α-cristobalite SiO2(101) with 4.9 single silanols per nm², reaction Ru(PhEt)(Et-chd) → Ru(PhEt)* + Et-chd (with further changes of bonds; Ru(PhEt)(Et-chd) = (1-ethyl-1,4-cyclohexadiene)(ethylbenzene)ruthenium), 1.63 nm² cell by r2SCAN+rVV10 (remark: not checked against measurements) => reaction energy (from the separated reactants to the separated products, with the surface annealed) 0.46 eV
amorphous HfO₂ surface with an OH density of 6.7 nm⁻², tris(cyclopentadienyl)lanthanum adsorbed on a full inhibitor layer of (dimethylamino)trimethylsilane (bound by SiMe3(NMe2) + H* → SiC3H9* + C2H7N; 2.5 per nm²), less one molecule per cell,, surface cell area 1.19 nm², p = 10 Pa by transition-state theory on HSE06-D3(BJ)//r2SCAN+rVV10 (remark: not checked against measurements; one patch of a glass that a learned potential made; with estimated vibrations) => log10 of the equilibrium fractional coverage by the intact molecule, ignoring reactions (250 °C) -1.1